Task: estimate the r2SCAN+U+rVV10 result for Cs2MnPdBr6 (Fm-3m).
Answer: saturation magnetic polarisation Js 0.12 T

Task: estimate the r2SCAN+U result for O12 Ta1 Ti5 (C2/m).
Answer: saturation magnetic polarisation Js 0.060 T

Q: What does r2SCAN give for Co1 Mo5 V6 (Immm)?
A: The saturation magnetic polarisation Js is 0.031 T and the spin polarization at the Fermi level is 3 %.

Task: estimate the r2SCAN result for Fe1 Ir1 Ni1 Ti1 (Pmmm).
Answer: saturation magnetic polarisation Js 0.60 T and spin polarization at the Fermi level -60 %

Q: What does r2SCAN+U give for K2U(PO4)2 (P-3)?
A: The saturation magnetic polarisation Js is 0.11 T.

Task: estimate the r2SCAN+rVV10 result for Br6 Li1 Pa1 Rb1 (P3̄1c).
Answer: saturation magnetic polarisation Js 0.036 T

Q: What does r2SCAN+rVV10 give for La4CuTe3 (P2/c)?
A: The saturation magnetic polarisation Js is 0.024 T and the spin polarization at the Fermi level is -13 %.

Task: estimate the r2SCAN result for Mn2MoAl (Fm-3m).
Answer: saturation magnetic polarisation Js 1.07 T and spin polarization at the Fermi level -15 %

Task: estimate the r2SCAN+U result for F6 La1 Ti1 (Immm).
Answer: saturation magnetic polarisation Js 0.073 T

Task: estimate the r2SCAN result for Np5 P6 Y1 (C2/m).
Answer: saturation magnetic polarisation Js 0.79 T and spin polarization at the Fermi level 37 %

Task: estimate the r2SCAN+U result for Cl6 Cs2 Np1 Rb1 (P2₁/c).
Answer: saturation magnetic polarisation Js 0.12 T

Q: What does r2SCAN+rVV10 give for Cs2Ce2PaS6 (C2/m)?
A: The saturation magnetic polarisation Js is 0.095 T.